Calculated properties

Formula; System; Functional; Remark; Reduction of the lattice thermal conductivity at 300 K [%]; Added thermal resistivity at 300 K [m K/kW]
Ge-I; point defect Li_{Ge}, defect density 1e20 cm-3, -1 charge state, 2 unpaired spins, electron-phonon scattering not included; r²SCAN + T-matrix and Boltzmann transport; "this method missed its lab check on dopants that give free carriers; leaves out scattering by the defect's spin or reorientation; rough, as its electronic state depends on the k-points; rough, as an atom is too loosely held to be harmonic"; 60; 25